ωB97M-V//PBE0-D3(BJ) predicts that the gas-phase reaction VCl4 + H2O → VCl3(OH) + HCl (remark: not checked against measurements; the barrier from the reactants' complex may be much higher) has a single-step enthalpy barrier at 298 K from separated reactants of 38.7 kJ mol⁻¹, a single-step Gibbs energy of the transition state relative to separated reactants at 298 K and 1 bar of 80 kJ mol⁻¹, a single-step Gibbs energy of the transition state relative to separated reactants at 500 K and 1 bar of 108 kJ mol⁻¹ and a single-step Gibbs energy of the transition state relative to separated reactants at 700 K and 1 bar of 136 kJ mol⁻¹. ωB97M-V//PBE0-D3(BJ) predicts that the gas-phase reaction P(NMe2)3 + H2O → P(NMe2)2(OH) + HNMe2 (remark: not checked against measurements; the barrier from the reactants' complex may be much higher) has a single-step enthalpy barrier at 298 K from separated reactants of 121.5 kJ mol⁻¹, a single-step Gibbs energy of the transition state relative to separated reactants at 298 K and 1 bar of 171 kJ mol⁻¹, a single-step Gibbs energy of the transition state relative to separated reactants at 500 K and 1 bar of 204 kJ mol⁻¹ and a single-step Gibbs energy of the transition state relative to separated reactants at 700 K and 1 bar of 237 kJ mol⁻¹.